Computed values

With TASK, we obtain for N_O with added H near the a-HfO2/a-InGaZn4O7 interface (distance from interface 1 into the amorphous InGaZn4O7: 0.5 Å) (remark: one site in one model; a metastable level in HSE06; the glass itself may hold the carrier; the passivant doesn't stay bonded at the defect; the same calculation in HSE06 missed its lab check) a transition level above valence band of amorphous InGaZn4O7 (+1/0) of 0.19 eV.

Calculations on C on O's site near the interface of amorphous Al2O3 on amorphous InGaZn4O7 (1.9 Å into the amorphous InGaZn4O7 from interface 1) with HSE06 (remark: one site in one model; one charge is only metastable; the glass itself may hold the carrier; includes a wider rearrangement of the stack; this method missed its lab check) yield a transition level above valence band of amorphous InGaZn4O7 (+2/+1) of 2.77 eV.